DFT results

r²SCAN+rVV10 predicts that orthorhombic ZnDyCsSe3 (space group Cmcm, no. 63) (at 300 K) has a median group speed of heat-carrying modes in the direction of best heat conduction of 1.3 km s⁻¹ and a median lifetime of the phonons responsible for heat conduction along the easiest heat-flow direction of 10 ps.
r²SCAN gives rhombohedral RhTbSr3O6 (space group R-3c, no. 167) a mean Sr on-site force constant of 118 N/m, a mean Tb on-site force constant of 298 N/m, a mean Rh on-site force constant of 484 N/m and a mean O on-site force constant of 156 N/m.
r²SCAN+rVV10 predicts that alpha-SnSe (space group Pnma) has a largest electro-optic tensor element rij of 0.00 pm/V, a maximum electro-optic figure of merit n³r of 0.00 pm/V and a highest n³r normalized by the relative permittivity in the field direction of 0.00 pm/V.
r²SCAN+rVV10 gives orthorhombic CoK2Se2 (space group Ibam, no. 72) a net magnetic moment μ of 0.00 Bohr magnetons per atom.
r²SCAN gives orthorhombic ScCuSrSe2S (space group Cmcm, no. 63) a cv at 298 K of 0.367 J/(g K).
r²SCAN predicts that hexagonal TeO3 (space group P6322, no. 182) (at 300 K) has a lattice thermal conductivity along the a axis of 33 W/m-K, a lattice thermal conductivity along the b axis of 33 W/m-K and a phonon thermal conductivity parallel to c of 70 W/m-K.
r²SCAN and r²SCAN+rVV10 predicts that tetragonal Al2SrTe4 (space group I422, no. 97) has a no of 2.472 and an index of refraction for c-polarized light of 2.755.
r²SCAN with spin–orbit coupling gives orthorhombic SnAg2Te2S (space group Cmc21, no. 36) (remark: The undoped crystal's own electrons and holes change the coefficient by 10 μV/K or more up to 10¹⁹ per cm³ at 300 K, up to 10²⁰ at 600 K and up to 10²⁰ at 900 K, and the second set's often at heavier doping and lower temperature too. Those values, of which some even have their sign reversed, hang on the gap, and on giving electrons and holes the same relaxation time. r2SCAN usually makes a gap too narrow. HSE06 gives these bands a gap of 0.52 eV) an intrinsic electrical conductivity in the c direction divided by the relaxation time at 300 K of 0.19 ×10¹⁸ per Ω m s, an intrinsic electrical conductivity in the c direction divided by the relaxation time at 600 K of 1.4 ×10¹⁸ per Ω m s and an intrinsic electrical conductivity in the c direction divided by the relaxation time at 900 K of 3.0 ×10¹⁸ per Ω m s.
r²SCAN gives tetragonal Rh2ErSi2 (space group I4/mmm, no. 139) an intraband plasma frequency Ωp of 4.4 eV, a Fermi-surface rms of the electron group velocity of 0.52 ×10⁶ m/s, a total DOS at the Fermi level (both spins) of 0.44 per eV per atom, an electron–phonon coupling constant λ of 0.34, a transport EPC parameter of 0.34 and a λtr-weighted median phonon energy of 18 meV.
r²SCAN+rVV10 gives monoclinic As2S5 (space group C2/c, no. 15) a 1D u_rms(As) at 0 K of 0.050 Å and a 1D u_rms(S) at 0 K of 0.065 Å.
r²SCAN gives RhSbS (space group P213) a largest electro-optic tensor element rij of 0.77 pm/V, a maximum electro-optic figure of merit n³r of 56.7 pm/V, a highest n³r normalized by the relative permittivity in the field direction of 2.51 pm/V and a refractive index (RI) of 4.199.
r²SCAN+rVV10 predicts that orthorhombic AgYBaTe2S (space group Cmcm, no. 63) has a frequency of the highest phonon mode of 265 cm⁻¹, a frequency of the uppermost LO branch as q → 0 of 261 cm⁻¹, a first moment of the normalized phonon density of states of 118 cm⁻¹, a TD derived from the average phonon frequency of 226 K, a widest gap in the phonon density of states of 0 cm⁻¹ and a zero-point energy of 21.9 meV atom⁻¹.
r²SCAN+rVV10 gives orthorhombic InLaTe2 (space group Amm2, no. 38) an E_f of -1.33 eV/atom.
r²SCAN gives tetragonal Ga2MgSiN4 (space group I-42m, no. 121) a frequency of the strongest IR mode of 621 cm⁻¹, an absolute infrared intensity of the most intense band of 2469 km/mol, a sum of IR intensities of 7789 km/mol and a highest infrared-active longitudinal optical mode frequency of 923 cm⁻¹.
HSE gives triclinic NbBi3O7 (space group P-1, no. 2) an optical dielectric constant of 5.69, a refractive index (RI) of 2.38, a birefringence of 0.057, a sub-gap reflectivity R of 0.167 and a high-frequency polarizability α∞ of 23.9 Å³ per formula unit.
r²SCAN with spin–orbit coupling predicts that mobile electrons in cubic Ca6Ge2NF (space group Fm-3m, no. 225) (remark: The undoped crystal's own electrons and holes change the coefficient by 10 μV/K or more up to 10¹⁸ per cm³ at 600 K and up to 10¹⁹ at 900 K, and the second set's often at heavier doping and lower temperature too. Those values hang on the gap, and on giving electrons and holes the same relaxation time. r2SCAN usually makes a gap too narrow. HSE06 gives these bands a gap of 0.66 eV) has a (PF/τ)_max (300 K) of 4.8 ×10¹⁰ W/(m K² s), a (PF/τ)_max (600 K) of 13 ×10¹⁰ W/(m K² s) and a (PF/τ)_max (900 K) of 23 ×10¹⁰ W/(m K² s).